Compound & Space group & Functional & Remark & Mean density of states in a window of roughly ±0.2 eV centred on E_F [states/eV per atom] & Average electron speed at the Fermi level [10⁵ m/s] \\
\hline
WMo₂Cr & P4/mmm & r²SCAN & doubtful & 0.512 & 4.446 \\